DFT results

Q: What does transition-state theory on rev-vdW-DF2//r²SCAN+rVV10 give for the reaction O-H* + AsH3 → O-AsH2* + H2 on non-crystalline SiO2 with 4.1 surface OH groups per square nanometer (10 Pa gas pressure, 1.45 nm² cell) (remark: this method missed its lab check on sticking probabilities; one patch of a glass that a learned potential made; the slab has a lower form; with estimated vibrations)?
A: The Arrhenius Ea of the reaction from the adsorbed state at 250 °C is 2.47 eV, the log10 of the first-order rate constant for reaction of the adsorbed species, in s⁻¹, at 250 °C is -11.8, the log10 of the reverse rate constant in s⁻¹ at 250 °C is -4.7 and the log10 of the reaction probability at 250 °C is -23.7.